{"formula": "Si dangling bond with three N back-bonds plus an added S atom near the interface between SiO2 and Si3N4", "case": "z = 6.8 Å into amorphous Si3N4, with z = 0 at interface 1", "xc": "DFT-r2SCAN", "remark": "one site in one model; a lower structure may be missing; the passivant also bonds to other atoms; the same calculation in HSE06 missed its lab check", "transition level above valence band of amorphous Si3N4 (+1/-1) [eV]": 1.58, "transition level above valence band of amorphous Si3N4 (-1/-3) [eV]": 2.36}